amorphous In-Zn oxide (In:Zn = 5:1), In atom (bonded to 5 O; to 4 O without the defect; 2.94 Å from the defect) at interstitial H (charge -1; as a hydroxyl; nearest metals In at 2.7 Å, In at 2.7 Å, In at 2.9 Å, In at 3.3 Å and In at 3.3 Å); r2SCAN meta-GGA (remark: such values missed their lab check, which had only other elements; a learned potential made the glass; metals trap two of the electrons, and in HSE06 such forms are almost never as stable as charge +1; includes a lasting rearrangement of the glass); ¹¹⁵In NMR quadrupolar coupling parameter C_Q -234 MHz; EFG asymmetry parameter η 0.68
amorphous indium-gallium oxide (2:1 In:Ga), In atom (bonded to 6 O at 2.06 to 2.42 Å), defect-free, quenched sample 4; HSE06 on r2SCAN geometries (remark: such values missed their lab check, which had only other elements; a learned potential made the glass; the sign means little, as η is near 1); ¹¹⁵In NMR quadrupolar coupling parameter C_Q -259 MHz
amorphous multicomponent oxide with In, Ga and Zn cations in a mole ratio of 3:1:1, In atom (bonded to 5 O at 2.09 to 2.17 Å) (the higher in coupling of 2 such), defect-free, quenched sample 8; HSE06 on r2SCAN geometries (remark: such values missed their lab check, which had only other elements; a learned potential made the glass); ¹¹⁵In NMR quadrupolar coupling parameter C_Q 249 MHz
amorphous indium-gallium oxide (1:1 In:Ga), In atom (bonded to 5 O; 3.58 Å from the defect) at interstitial H (charge +1; as a hydroxyl; nearest metals Ga at 2.5 Å, In at 2.7 Å, In at 2.7 Å, Ga at 2.8 Å and In at 3.1 Å); HSE06 on r2SCAN geometries (remark: such values missed their lab check, which had only other elements; a learned potential made the glass); ¹¹⁵In NMR quadrupolar coupling parameter C_Q 327 MHz
amorphous indium-zinc oxide (2:1 In:Zn), In atom (bonded to 6 O; 3.82 Å from the defect) at an O vacancy (charge +2; the missing O was bonded to 3 In and 1 Zn; nearest metals In at 2.0 Å, Zn at 2.4 Å, In at 2.5 Å, In at 2.6 Å and Zn at 3.2 Å); LAK on r2SCAN geometries (remark: such values missed their lab check, which had only other elements; a learned potential made the glass); ¹¹⁵In NMR quadrupolar coupling parameter C_Q -181 MHz
amorphous In-Ga-Zn oxide (In:Ga:Zn = 3:2:1), In atom (bonded to 5 O; 2.69 Å from the defect) at interstitial H (charge -1; as a hydroxyl; nearest metals In at 2.6 Å, Zn at 2.6 Å, In at 2.7 Å, Ga at 2.8 Å and Ga at 3.0 Å); LAK on r2SCAN geometries (remark: such values missed their lab check, which had only other elements; a learned potential made the glass; it may ionize in a larger cell; metals trap two of the electrons, and in HSE06 such forms are almost never as stable as charge +1); ¹¹⁵In NMR quadrupolar coupling parameter C_Q 141 MHz
amorphous In-Zn oxide (In:Zn = 1:1), In atom (bonded to 5 O at 2.06 to 2.24 Å), defect-free, quenched sample 5; HSE06 on r2SCAN geometries (remark: such values missed their lab check, which had only other elements; a learned potential made the glass); ¹¹⁵In NMR quadrupolar coupling parameter C_Q -147 MHz
amorphous indium-gallium oxide (3:1 In:Ga), In atom (bonded to 6 O; 3.78 Å from the defect) at interstitial H (charge +1; as a hydroxyl; nearest metals Ga at 2.5 Å, In at 2.6 Å, In at 2.9 Å, In at 3.0 Å and In at 3.1 Å); HSE06 on r2SCAN geometries (remark: such values missed their lab check, which had only other elements; a learned potential made the glass); ¹¹⁵In NMR quadrupolar coupling parameter C_Q 295 MHz
amorphous multicomponent oxide with In, Ga and Zn cations in a mole ratio of 3:1:2, In atom (with a share of the trapped electrons; neighbours O at 2.03, 2.13, 2.13, 2.30 and 2.40 Å; nearest metal In at 2.90 Å; 2.17 Å from the defect) at an O vacancy (charge 0; the missing O was bonded to 4 In; nearest metals In at 2.0 Å, In at 2.1 Å, In at 2.2 Å, In at 2.6 Å and Ga at 3.5 Å); LAK on r2SCAN geometries (remark: such values missed their lab check, which had only other elements; a learned potential made the glass; includes a lasting rearrangement of the glass); ¹¹⁵In NMR quadrupolar coupling parameter C_Q 299 MHz; EFG asymmetry parameter η 0.60
amorphous multicomponent oxide with In, Ga and Zn cations in a mole ratio of 10:1:1, In atom (bonded to 6 O at 2.07 to 2.48 Å), defect-free, quenched sample 7; r2SCAN meta-GGA (remark: such values missed their lab check, which had only other elements; a learned potential made the glass); ¹¹⁵In NMR quadrupolar coupling parameter C_Q -315 MHz; EFG asymmetry parameter η 0.80
amorphous In-Ga oxide (In:Ga = 1:2), In atom (bonded to 6 O; to 5 O without the defect; 3.65 Å from the defect) at an O vacancy holding one H (charge -1; as H on metal; the missing O was bonded to 1 In and 2 Ga; nearest metals Ga at 1.8 Å, In at 2.1 Å, Ga at 2.4 Å, In at 3.0 Å and Ga at 3.6 Å); HSE06 on r2SCAN geometries (remark: such values missed their lab check, which had only other elements; a learned potential made the glass; it may ionize in a larger cell; metals trap two of the electrons, and in HSE06 such forms are almost never as stable as charge +1); ¹¹⁵In NMR quadrupolar coupling parameter C_Q 319 MHz
amorphous multicomponent oxide with In, Ga and Zn cations in a mole ratio of 2:3:1, In atom (bonded to 6 O; to 5 O without the defect; 2.99 Å from the defect) at interstitial H (charge +1; as a hydroxyl; nearest metals Zn at 2.3 Å, Zn at 2.4 Å, Ga at 2.4 Å, Ga at 2.5 Å and In at 3.0 Å); r2SCAN meta-GGA (remark: such values missed their lab check, which had only other elements; a learned potential made the glass; the sign means little, as η is near 1); ¹¹⁵In NMR quadrupolar coupling parameter C_Q 131 MHz; EFG asymmetry parameter η 0.91